Calculated properties

Within r2SCAN, Co₃MoN₄ (P-43m, No. 215) is found to have a net spin moment of 0.00 μB per atom. Within r2SCAN+DMFT at 600 K with a fixed double counting, CoRhBi (F-43m, No. 216) (double counting: fixed, bands: r2scan, kelvin: 600) is found to have a proportion of states on the magnetic ions at the poorer edge of the DMFT band gap, defined as 0 if the gap is absent or set by a broad band of 0.00 %. Co5Ni6Al (Pmmm) was studied in r2SCAN, where its maximum magnetic moment on an individual atom equals 2.04 μB, its saturation magnetic polarisation Js equals 1.13 T, its spin polarization ratio at the Fermi energy (absolute value) equals 63 % and its min(E_non-FM) − EFM equals 9 meV per magnetic atom. Sr₃PtTe₄ (P4/nmm, No. 129) was studied in r2SCAN, where its mean atomic volume equals 34.6 Å^3/atom. Within r2SCAN+rVV10, Sn₂GeO₄ (Pc, No. 7) is found to have an E_f of -1.35 eV/atom. CuPd₂F₆ (P2₁/c, No. 14) was studied in r2SCAN, where its mean atomic volume equals 13.2 Å^3/atom. Within r2SCAN+rVV10, BeAl2Sn2N4 (Pmn21) is found to have a mean atomic volume of 13.0 Å^3/atom. Within r2SCAN, Sr2HfGeO6 (I4122) is found to have an E_f of -3.06 eV/atom. Within r2SCAN, CaCu3Ge2V2O12 (Pn-3) is found to have a maximum magnetic moment on an individual atom of 0.77 μB, a saturation magnetic polarisation Js of 0.00 T and a min(E_non-FM) − EFM of -46 meV per magnetic atom. AgFeGeO4 (I-4) was studied in r2SCAN+U, where its compression modulus equals 60 GPa. Within HSE06, MoSiC2 (R3m) is found to have a calculated band gap of 0.54 eV. Within r2SCAN+rVV10, LiScGeS₄ (Cmcm, No. 63) is found to have a calculated band gap of 0.11 eV.